crystal, functional, remark, formation energy of the neutral defect relative to bulk bcc W [eV], zero-charge formation energy in W-rich growth conditions [eV], zero-charge formation energy in Se-rich growth conditions [eV]
intralayer W interstitial in freestanding monolayer 2H-WSe2 under 2% biaxial compressive strain, r²SCAN+rVV10, the same atoms are lower as another defect; not checked against measurements, 6.73, 6.73, 8.31